Computed values

1. YNbSi (P4/nmm), (001) surface, film 15.4 angstroms in thickness: HSE06 E_vac − EF 2.4 eV
2. ordered AlAs0.5Sb0.5 (I-42d): LMBJ calculated maximum gap around the Fermi energy 1.851 eV, calculated energy separation between the highest filled and lowest empty states 1.851 eV
3. diindium trisulfide (Cm), isolated sheet, 1L: rVV10 (remark: doubtful) electron effective mass 0.41 m_0
4. K3BP2 (C2/c), (110) surface, film 6.2 angstroms in thickness: PET-OMat-S+D3(BJ) (machine-learned potential) surface formation energy 0.4 J m-2
5. Co3Ga (Pm-3m): rVV10+SOC DOS within ~0.4 eV of EF 1.506 states/eV per atom, maximum spin magnetic moment on a single atom 1.329 μ_B, magnitude of the largest atomic orbital magnetic moment 0.098 μ_B
6. Ba2Ca2PBiO (I4mm), neutral vacant P site (VP), periodic cell with 35 atoms: DD-r2SCANH calculated maximum gap around the Fermi energy 0.284 eV, maximum spin magnetic moment on a single atom 0.015 μ_B
7. Ca2La2AlGaS8 (Pm): WC electron effective mass 0.53 m_0
8. Hf2CrN3 (Immm), (001) surface, film 9.2 angstroms in thickness: HSE06 (remark: doubtful: it includes the strain energy of another functional's geometry) surface formation energy 2.9 J m-2
9. LuTaN2O (Fmmm): r²SCAN (remark: doubtful) electron effective mass 0.44 m_0
10. BaRuCoO5 (C2/c), (010) surface, film 9.3 angstroms in thickness: PET-OMat-S (machine-learned potential) surface formation energy 1.2 J m-2
11. zirconium(IV) telluride (C2/m), (110) surface, film 10.7 angstroms in thickness: PBEsol (remark: doubtful) DOS within ~0.2 eV of EF 0.398 states/eV per atom
12. RhPtNi2Ge2 (P4mm): TPSS DOS within ~0.4 eV of EF 0.489 states/eV per atom